{"formula": "Au2Ba6IrPt", "sg": "R3", "case": "neutral barium vacancy (site 1 of 2), 30-atom supercell", "xc": "r2SCAN", "density of states within about 0.4 eV of the Fermi level [states/eV per atom]": 0.631}
{"formula": "FeIr9Sn8", "sg": "Cm", "case": "well-separated dopants", "xc": "r2SCAN", "density of states within about 0.4 eV of the Fermi level [states/eV per atom]": 0.440, "spin polarisation near the Fermi level [%]": -7.71, "net spin moment of the cell [μB]": 8.155, "largest spin moment on one atom [μB]": 3.514, "interaction energy of the pair (negative for attraction) [eV]": 0.028}
{"formula": "CoMoNi2Si5", "sg": "I-4m2", "case": "titanium dopant on a molybdenum site, on 1 of 5 sublattice sites", "xc": "MS-B86bl", "remark": "doubtful: it includes the strain energy of another functional's geometry", "substitution energy [eV]": -1.73}
{"formula": "RbKBrI", "sg": "P4/mmm", "case": "(110) surface, 13.8 Å film", "xc": "MACE-MPA-0 (machine-learned potential)", "surface energy [J/m²]": 0.09}